First-principles data

## initially bare α-Al2O3(0001), after adsorbing 7.3 HF per nm², 1.37 nm² cell
r2SCAN+rVV10 results
remark: a rebuilt layer, which a real surface needn't reach
LUMO energy of the top half of the slab with respect to the vacuum level: -1.31 eV